crystal & symmetry & case & method & remark & principal ¹⁷O hyperfine value (smallest in size) [MHz] & principal ¹⁷O hyperfine value (middle in size) [MHz] & principal ¹⁷O hyperfine value (largest in size) [MHz] & core-polarization part of the isotropic ¹⁷O hyperfine coupling [MHz] \\
\hline
HfO2 & Pca21 & La on Hf's site next to interstitial H, charge -1, spin 1/2, about C1 symmetry, nucleus: O with 2 Hf at 2.00 to 2.03 Å and 1 La at 2.40 Å, 2.47 Å from the atom with the most spin & HSE06 & this charge is never the stable one; the electron may be partly the host's own & -2.88 & -3.06 & -20.8 & 4.55 \\